Computed values

[BEEF-vdW] orthorhombic Ta2NbHfGe2 (Cmcm), under an applied pressure of 10 GPa: calculated VBM–CBM gap = 0.00 eV
[PET-OMat-S (machine-learned potential)] orthorhombic CuNb5 (Cmmm), keeping the V5Cu lattice: lowest zone-center optical phonon frequency (negative if imaginary) = 135.5 1/cm
[HSE06] trigonal LaCaNaF6 (P3), -1% biaxial strain parallel to (0001): calculated VBM–CBM gap = 9.72 eV
[PBEsol] Co2PdPt5 (I4/mmm): atomic volume = 14.0 Å^3/atom
[PBEsol] Ga2AlBP4 (R3m), -2.25% biaxial strain in the (11-20) plane: atomic volume = 17.5 Å^3/atom
[HSE06] orthorhombic MgBaSe2 (Pmmn): ω_max(Γ) of the simulation cell = 290.8 1/cm
[r²SCAN] monoclinic ordered LiIn0.5Al0.5Se1.5S0.5 (Cm): ω_max(Γ) of the simulation cell = 423.7 1/cm, Li2InAlSe4–Li2InAlS4 mixing energy (I-42m endmembers as reference) = 2.627 meV atom⁻¹
[G0W0+BSE] cubic aluminum niobate (F-43m), keeping the AlVO4 lattice: binding energy Eb of the lowest-energy direct exciton = 2.342 eV, first bright exciton energy EX = 5.690 eV, refractive index n at 589 nm with electron-hole interaction = 1.592